Simulation summary

DFT (r2SCAN) predicts that an O atom (of a hydroxyl; neighbours Ga at 2.05 Å (which has 5 O), Ga at 2.10 Å (5 O), Zn at 2.18 Å (4 O); H at 0.966 Å; 0.97 Å from the defect) at interstitial H (charge -1; as a hydroxyl; nearest metals Ga at 2.5 Å, Ga at 2.6 Å, Zn at 2.6 Å, Ga at 2.8 Å and Zn at 2.9 Å) in a-InGaZnO4 cooled at a rate of 270 × 10¹² K/s (remark: not checked against measurements; a learned potential made the glass; it may ionize in a larger cell; metals trap two of the electrons, and in HSE06 such forms are almost never as stable as charge +1; without the cell's charged background, about 0.2 eV higher per unit of positive charge; with the core hole its sign may differ) has an initial-state O 1s binding-energy shift (relative to its element's mean in the defect-free film) of 1.04 eV and an initial-state O 1s binding-energy shift (relative to the same atom without the defect) of 1.47 eV.